Calculated properties

- Pd$_{8}$SbSe$_{2}$(1 0 0) surface [C2/m], t$_{film}$ = 13.9 Å: LDA (remark: doubtful: it includes the strain energy of another functional's geometry) E$_{surf}$ 0.9 J/m^2
- Ca$_{2}$H$_{4}$Pd(1 0 0) surface [I4/mmm], t$_{film}$ = 7.0 Å: vdW-DF-cx (remark: doubtful: it includes the strain energy of another functional's geometry) E$_{surf}$ 1.1 J/m^2